DFT results

Ca1 Ir1 P1 (110) surface (I4<sub>1</sub>md), 11.7 Å film / r2SCAN+SOC / electron work function 3.68 eV
Ca1 Ga4 Ir1 (001) surface (Pmma), 6.9 Å film / optB88-vdW (remark: doubtful: it includes the strain energy of another functional's geometry) / surface energy γ 1.05 J/m²
Ba2 La1 O6 Ru1 (R-3), point defect Br<sub>O</sub>, 1 in 18 / B3PW91 (remark: not the ground state; doubtful: the moment doesn't fit the electron count, so bands are partly filled on this k-mesh) / calculated max. energy gap near E<sub>F</sub> 1.331 eV / calculated highest occupied to lowest unoccupied eigenvalue gap 0.000 eV / total spin moment per cell 5.5 μB / largest local spin magnetic moment μ<sub>spin</sub> 2.122 μB
S3 Se3 Sn2 Zr1 (P3m1), point defect P<sub>S</sub> (site 3 of 3), 1 in 12 / LDA (remark: doubtful: it includes the strain energy of another functional's geometry) / substitution energy 1.99 eV
Ag1 La6 Mg5 (010) surface (Cmmm), 16.5 Å film / HSE06 / calculated electronic band gap 0.00 eV
Cr6 Ta7 (10-11) surface (R-3m), 4.2 Å film / HSE06 / electron work function 3.85 eV
ordered In<sub>0.25</sub>Ga<sub>0.75</sub>P (P-4m2) / PBE0+SOC / calculated max. energy gap near E<sub>F</sub> 2.795 eV / calculated highest occupied to lowest unoccupied eigenvalue gap 2.795 eV
B1 C1 Sc2 Ta1 (C2) / vdW-DF-cx (remark: doubtful: it includes the strain energy of another functional's geometry) / alloy formation enthalpy from the C2/c parent compounds Sc<sub>2</sub>TaC<sub>2</sub> and Sc<sub>2</sub>TaB<sub>2</sub> -5.159 meV per atom
Ba2 Ca1 Fe1 O6 (110) surface (Fm-3m), 11.5 Å film / LDA / magnetic moment per atom 0.39 Bohr magnetons per atom
Cl2 H3 Rb5 (100) surface (C2/m), 18.7 Å film / HSE03 / VBM depth below vacuum 3.25 eV
Ba1 Hg2 (Imma), neutral point defect Vac<sub>Ba</sub>, 24-atom cell / PBEsol / density of states within about 0.4 eV of the Fermi energy 0.726 states/eV per atom
Ag1 Al3 Mn2 (101) surface (P4/mmm), 10.7 Å film / MS-B86bl / density of states within about 0.2 eV of the Fermi energy 0.487 states/eV per atom / spin polarisation near the Fermi level -17.88 % / largest local spin magnetic moment μ<sub>spin</sub> 3.836 μB
AlB2-type titanium diboride, point defect As<sub>Ti</sub>, 1 in 8 / HSE06 / substitution energy 8.17 eV
barite-type TlO<sub>4</sub>Cl / HISS / calculated electronic band gap 6.89 eV
Ag4 Al1 Au5 (P4/mmm), point defect Tl<sub>Al</sub>, 1 in 4 / PET-OMat-S (machine-learned potential) / substitution energy 2.17 eV
Hf2 Sn1 (001) surface (I4/mmm), 9.6 Å film / PBEsol / surface energy γ 2.74 J/m²
Bi1 Sb1 Te3 (R3m), nanosheet, 1 layer / rev-vdW-DF2 / calculated smallest valence-to-conduction band gap at the same k-point 1.032 eV
In1 N3 Sc2 (010) surface (Pmmn), 6.8 Å film / WC / VBM depth below vacuum 3.78 eV
TiNb3Al6Pt6 (Pmm2) / PET-OMAD-S (machine-learned potential) / polycrystalline shear modulus in the Voigt-Reuss-Hill approximation 79.68 GPa / Young's modulus (Voigt–Reuss–Hill average) 207.1 GPa / frequency of the highest optical mode at Γ in the computed cell 369.9 cm⁻¹ / alloy formation enthalpy from the Pmmn parent compounds Nb<sub>2</sub>Al<sub>3</sub>Pt<sub>3</sub> and Ti<sub>2</sub>Al<sub>3</sub>Pt<sub>3</sub> -8.128 meV per atom / ν<sub>VRH</sub> 0.299 / polycrystalline longitudinal elastic wave velocity v<sub>l</sub> 4.984 km s⁻¹
LuSc5Ru4Al2 (I4/mmm) / PET-OMAD-S (machine-learned potential) / bulk modulus B 113 GPa
LiN3 (C2/m), Mg substituting for Li, 1 in 12 / r2SCAN (remark: doubtful) / total spin moment per cell 0.912 μB
CuFeCoSn2 (Pmma) / PBEsol / mass density 9.182 g/cm3 / average distance from each atom to its closest neighbor 2.539 angstrom / a 5.167 angstrom / unit-cell parameter b 4.059 angstrom / lattice parameter c 7.169 angstrom / mean nearest-neighbour (NN) distance of tin for a coordination number of 6 2.583 angstrom
Au2 Ba1 Se4 Si1 (I222) / HSE06 / calculated electronic band gap 1.65 eV
Ti2MnPt2PdAl2 (P-4m2), neutral Pt vacancy (next to 4 Al, 4 Pd and 4 Ti), 32-atom cell / PBEsol / avg. 1NN radial relaxation around the defect (+ outward, − inward) -0.039 angstrom / maximum host-atom displacement Δr<sub>max</sub> 0.087 angstrom
Cu3 Mg1 S2 Te2 (C2) / r2SCAN / calculated electronic band gap 0.00 eV
AgInBi (Immm), (100) surface, 8.3 Å film / r2SCAN+D4 / electron work function 4.14 eV
Cd2 Hg1 Se1 Te2 (Cm), neutral point defect Vac<sub>Te</sub> (next to 2 Cd and 2 Hg), 36-atom cell / r2SCAN / calculated max. energy gap near E<sub>F</sub> 1.034 eV / calculated highest occupied to lowest unoccupied eigenvalue gap 1.034 eV
Mg1 Rh4 Sb2 Y1 (11-20) surface (R-3m), 8.9 Å film / HSE06 / calculated electronic band gap 0.00 eV
TiPtAuCu (I-4m2) / r2SCAN+SOC (remark: doubtful: the average over energy may be far from the value at the Fermi level itself, and can even change the other way) / density of states within about 0.2 eV of the Fermi energy 0.527 states/eV per atom
Co1 Fe1 I1 P1 (Pmm2), nanosheet, 1 layer / r2SCAN+rVV10 (remark: doubtful) / electron work function 3.08 eV
Ca1 Na3 S4 Y1 (P-43m) / PBEsol / mean atomic volume 26.7 Å³/atom
ordered W<sub>0.625</sub>Mo<sub>0.375</sub> (10-10) surface (R32), 10.2 Å film / r2SCAN+SOC / calculated electronic band gap 0.00 eV